Calculations on FePO4 (space group Cmcm) (wavelength: 209) with hybrid DFT (HSE06) yield an index of refraction at λ = 209 nm (HSE06) of 1.74 and an optical birefringence at a wavelength of 209 nm based on the HSE06 electronic structure of 0.029.